Simulation summary

- AlAs (#216), Al primary knock-on atom (PKA), bonded to 4 As, 144-atom cell at 0 K, kicked along [0.27 -0.77 1], 48° from pointing at a bonded neighbour, on a line that passes 1.0 Å from the Al atom 3.9 Å ahead, one trajectory after a recoil of 10.9 eV: PBEsol on r²SCAN geometries (remark: not checked against measurements) max. PE over trajectory frames (perfect lattice taken as zero) 7.98 eV
- N2OSi2, O primary knock-on atom (PKA), sinoite structure, axes c < b < a, bonded to 2 Si, 200-atom cell at 0 K, kicked along [-0.15 1 0.99], 64° from pointing at a bonded neighbour, on a line that passes 0.7 Å from the O atom 3.3 Å ahead, one trajectory after a recoil of 15.7 eV: r2SCAN (remark: not checked against measurements) max. PE over trajectory frames (perfect lattice taken as zero) 13.22 eV
- As2GaIn, Ga primary knock-on atom (PKA), CuAu-ordered zinc blende structure, bonded to 4 As, 144-atom cell at 0 K, kicked along [-0.41 -1 -0.02], 41° from pointing at a bonded neighbour, on a line that passes 1.3 Å from the As atom 4.7 Å ahead, one trajectory after a recoil of 24.8 eV: r²SCAN molecular dynamics excess potential energy over the defect-free crystal at t = 58.98 fs 9.29 eV, excess potential energy over the defect-free crystal at t = 88.17 fs 10.18 eV, excess potential energy over the defect-free crystal at t = 131.69 fs 15.37 eV, excess potential energy over the defect-free crystal at t = 199.23 fs 18.17 eV, excess potential energy over the defect-free crystal at t = 292.18 fs 16.31 eV, excess potential energy over the defect-free crystal at t = 438.83 fs 14.52 eV
- AlN (P63mc), recoiling Al atom, wurtzite structure, bonded to 4 N, 192-atom cell at 0 K, kicked about 3° off [10-10], 59° from pointing at a bonded neighbour, on a line that passes 0.5 Å from the N atom 3.6 Å ahead, one trajectory after a recoil of 97.2 eV: PBEsol on r²SCAN geometries (remark: not checked against measurements) max. PE over trajectory frames (perfect lattice taken as zero) 63.75 eV